First-principles data

With ωB97M-V//r2SCAN+rVV10, we obtain for SiH2(NHtBu)2 adsorbed on Si(100)-(2×1), with one H on each dimer atom (coverage 0.42 per nm², intact) (remark: not checked against measurements) an energy of adsorption, negative when adsorption is favorable of -0.64 eV. With HSE06-D3//r2SCAN+rVV10, we obtain for CHF3 adsorbed on 4H-SiC(0001), with one H on each top Si atom (coverage 1.02 per nm², intact) (remark: not checked against measurements) an energy of adsorption, negative when adsorption is favorable of -0.15 eV. With HSE06-D3//r2SCAN+rVV10, we obtain for Hf(NMe2)4 adsorbed on bare monoclinic HfO2(-111) (coverage 0.76 per nm², intact) (remark: not checked against measurements) an energy of adsorption, negative when adsorption is favorable of -4.05 eV. With RPBE-D3//r2SCAN+rVV10, we obtain for CF2 adsorbed on a bare InP(110) slab (coverage 0.68 per nm², intact) (remark: the same calculation in r2SCAN+rVV10 missed its lab check; a bond of the surface opens) an energy of adsorption, negative when adsorption is favorable of -0.97 eV. With r2SCAN+rVV10//rev-vdW-DF2, we obtain for SiH3I adsorbed on Si-terminated C54-TiSi2(111) precovered with 15.4 Si per nm² (1.36 nm² cell) (remark: the same calculation in rev-vdW-DF2 missed its lab check on clean surfaces; the layer is metastable) an Ead (negative = bound) of -0.48 eV. Calculations on HCl adsorbed on Mo(110), with half a layer of O in threefold hollows (2×1) (coverage 0.89 per nm², intact) with r2SCAN+rVV10 (remark: not checked against measurements; at best metastable, as a reacted form is lower in r2SCAN+rVV10) yield an energy of adsorption, negative when adsorption is favorable of -0.42 eV. Calculations on atomic O adsorbed on bare hexagonal La2O3(0001) (coverage 0.83 per nm²) with r2SCAN+rVV10 (remark: not checked against measurements) yield an energy of adsorption, negative when adsorption is favorable of -2.84 eV and an adsorption energy relative to ½ O2 of -0.01 eV. Calculations on HfBr4 adsorbed on bare α-MoO3(010) (coverage 0.77 per nm², intact) with rev-vdW-DF2//r2SCAN+rVV10 (remark: not checked against measurements) yield an energy of adsorption, negative when adsorption is favorable of -0.41 eV. Calculations on Al(C2H5)2(EtCp) adsorbed on Al-terminated RuAl(100) with rev-vdW-DF2 (remark: this method missed its lab check) yield an Ead (negative = bound) of -1.78 eV and a formation energy referenced to solid Al and gas-phase CH4 and H2 of 7.95 eV. Calculations on CHF3 adsorbed on TiN(111), with a full layer of NH in the places of the next N (coverage 1.08 per nm², intact) with vdW-DF2 (remark: not checked against measurements; an idealized termination) yield an energy of adsorption, negative when adsorption is favorable of -0.25 eV. Calculations on MoF6 adspecies on the Si termination of tetragonal MoSi2(112) with optB88-vdW//rev-vdW-DF2 (remark: the same calculation in rev-vdW-DF2 missed its lab check) yield an Ead (negative = bound) of -2.69 eV and a formation energy referenced to solid Mo and gas-phase HF and H2 of -4.56 eV. With rev-vdW-DF2//r2SCAN+rVV10, we obtain for Al(acac)3 on α-Al2O3(0001) bearing 15.3 nm⁻² bridging OH (coverage 0.73 per nm², intact) (remark: not checked against measurements) an energy of adsorption, negative when adsorption is favorable of -0.83 eV. With r2SCAN+rVV10//rev-vdW-DF2, we obtain for Rh(111) with adsorbed Al(CH3)F2 (remark: the same calculation in rev-vdW-DF2 missed its lab check; some starts fell apart, so it may be short-lived; the slab's lower magnetic state isn't used) an Ead (negative = bound) of -1.61 eV and a formation energy taking Al(s), CH4(g), HF(g) and H2(g) as the reference states of -3.63 eV. Calculations on HfCl4 adsorbed on the clean Co(0001) surface (coverage 1.19 per nm², intact) with vdW-DF2 (remark: the same calculation in r2SCAN+rVV10 missed its lab check) yield an energy of adsorption, negative when adsorption is favorable of -0.71 eV. Calculations on CH2 adsorbed on β-Si3N4(0001) with 6.0 NH2 and 6.0 NH per nm² (coverage 0.67 per nm², intact) with r2SCAN+rVV10 (remark: not checked against measurements; at best metastable, as a reacted form is lower in r2SCAN+rVV10) yield an energy of adsorption, negative when adsorption is favorable of -1.59 eV. Calculations on CH3OH on Ru(0001) precovered with 1.3 ethylbenzene molecules per nm² (1.59 nm² cell, PhEt: ethylbenzene) with RPBE//rev-vdW-DF2 (remark: the same calculation in rev-vdW-DF2 missed its lab check on clean surfaces) yield an Ead (negative = bound) of 0.03 eV. With RPA+rSE@PBEsol//r2SCAN+rVV10, we obtain for adsorbed HF on fluorinated bixbyite-phase Y2O3(111) with a bridging F density of 3.1 nm⁻² (coverage 0.52 per nm², intact) (remark: not checked against measurements; at best metastable, as a reacted form is lower in r2SCAN+rVV10) an energy of adsorption, negative when adsorption is favorable of -1.01 eV. With ωB97M-V//r2SCAN+rVV10, we obtain for H2S on hydroxylated wurtzite ZnO (10-10) with 3.0 on-top OH, 3.0 bridging OH and 3.0 co-adsorbed H2O molecules per nm² (coverage 0.75 per nm², intact) (remark: not checked against measurements; at best metastable, as a reacted form is lower in r2SCAN+rVV10) an energy of adsorption, negative when adsorption is favorable of -0.34 eV. Calculations on EtSH adsorbed on α-quartz SiO2(0001) with 9.7 geminal silanols per nm² (coverage 0.70 per nm², intact) with ωB97M-V//r2SCAN+rVV10 (remark: the same calculation in r2SCAN+rVV10 missed its lab check) yield an energy of adsorption, negative when adsorption is favorable of -0.39 eV. Calculations on Ge2H6 adsorbed on bare Cu(111) (coverage 1.14 per nm², intact) with r2SCAN+rVV10 (remark: this method missed its lab check; partly dissociated, with a bond stretched by over 18%; at best metastable, as a reacted form is lower in r2SCAN+rVV10) yield an energy of adsorption, negative when adsorption is favorable of -1.29 eV. With rev-vdW-DF2, we obtain for MeSO3H adsorbed on W(110), with half a layer of O in threefold hollows (2×1) (coverage 0.88 per nm², intact) (remark: not checked against measurements; at best metastable, as a reacted form is lower in r2SCAN+rVV10) an energy of adsorption, negative when adsorption is favorable of -0.99 eV. Calculations on HfCl4 on the clean rutile TiO2(110) surface (coverage 0.87 per nm², intact) with r2SCAN+rVV10 (remark: not checked against measurements; depends on the slab's thickness; at best metastable, as a reacted form is lower in r2SCAN+rVV10) yield an energy of adsorption, negative when adsorption is favorable of -2.22 eV. With RPBE-D3//r2SCAN+rVV10, we obtain for acetylacetone (enol) adsorbed on GaN(0001), with NH2 on three in four of the top Ga atoms and NH3 on the rest (coverage 0.95 per nm², intact) (remark: not checked against measurements; the slab has an unscreened polarization field) an energy of adsorption, negative when adsorption is favorable of -0.57 eV. Calculations on the adsorption system AlH3(N(CH3)3) on nickel (111) with optB88-vdW//rev-vdW-DF2 (remark: the same calculation in rev-vdW-DF2 missed its lab check) yield an Ead (negative = bound) of -2.79 eV and a formation energy taking Al(s), CH4(g), NH3(g) and H2(g) as the reference states of -0.41 eV. With RPBE//rev-vdW-DF2, we obtain for CH3NH2 adsorbed on Ru/Si-terminated CsCl-type RuSi(110) (remark: the same calculation in rev-vdW-DF2 missed its lab check) an Ead (negative = bound) of -0.50 eV and an energy of formation from CH4(g), NH3(g) and H2(g) of 0.66 eV. With RPBE-D3//r2SCAN+rVV10, we obtain for dicobalt hexacarbonyl tert-butylacetylene adsorbed on Si0.5Ge0.5(100)-(2×1), with one H on each dimer atom (coverage 0.41 per nm², intact) (remark: not checked against measurements; one random arrangement of the alloy) an energy of adsorption, negative when adsorption is favorable of -0.53 eV. With RPBE, we obtain for atomic F/Pt(111), clean surface (coverage 0.94 per nm²) (remark: the same calculation in r2SCAN+rVV10 missed its lab check) an energy of adsorption, negative when adsorption is favorable of -2.71 eV and an adsorption energy relative to ½ F2 of -1.73 eV. With r2SCAN+rVV10, we obtain for SiHMe3 adsorbed on hydroxylated monoclinic ZrO2(-111), with 4.5 bridging OH per nm² (coverage 0.75 per nm², intact) (remark: not checked against measurements) an energy of adsorption, negative when adsorption is favorable of -0.70 eV. With vdW-DF2, we obtain for SiMe3(OEt) adsorbed on bare θ-TaN(0001), ending in Ta (coverage 1.12 per nm², intact) (remark: the same calculation in r2SCAN+rVV10 missed its lab check; the surface is metastable, as it has a lower form; at best metastable, as a reacted form is lower in r2SCAN+rVV10) an energy of adsorption, negative when adsorption is favorable of -0.50 eV. Calculations on ZnEt2 adsorbed on amorphous Si2N2O with 1.7 NH2, 3.4 OH and 3.4 NH per nm² (coverage 0.85 per nm², intact) with r2SCAN+rVV10 (remark: not checked against measurements; one small patch, and a learned potential made the glass; the surface is metastable, as it has a lower form) yield an energy of adsorption, negative when adsorption is favorable of -0.82 eV. Calculations on MeOH adsorbed on a free monolayer of WSe2 (coverage 0.66 per nm², intact) with HSE06-D3//r2SCAN+rVV10 (remark: not checked against measurements) yield an energy of adsorption, negative when adsorption is favorable of -0.28 eV. Calculations on CH3NC(CH3)NCH2 adsorbed on Al-terminated theta-CuAl2(001) with RPBE//rev-vdW-DF2 (remark: the same calculation in rev-vdW-DF2 missed its lab check) yield an Ead (negative = bound) of -2.29 eV and an energy of formation from CH4(g), NH3(g) and H2(g) of 4.49 eV.